First-principles data

Compound, Space group, System, Method, Mean atomic volume [Å^3/atom]
Dy8In4Si7, Amm2, no spin, DFT (r2SCAN), 22
tetragonal SrIr₂Si₂, I4/mmm, -, DFT (r2SCAN), 18
hexagonal Sc₁₀Ge₃Sb₃, P6̄2m, -, DFT (r2SCAN), 21
PbY2I2, R-3m, -, r2SCAN+rVV10, 35
cubic Mn₁₅Ni₁₆Bi, Fm3̄m, -, DFT (r2SCAN), 13
orthorhombic Ti₃GaN, Cmcm, -, DFT (r2SCAN), 14
tetragonal YTi₄Co₅, P4/mmm, -, DFT (r2SCAN), 14
monoclinic Cd₂Sn₃O₈, C2/m, -, DFT (r2SCAN), 14
rhombohedral V₅Al₂C₃, R3̄m, -, DFT (r2SCAN), 11
cubic Cu₇Ga, Fm3̄m, -, DFT (r2SCAN), 12
Cs8In2O7, P21/c, -, DFT (r2SCAN), 26
monoclinic AuI₃, P2₁/c, -, r2SCAN+rVV10, 37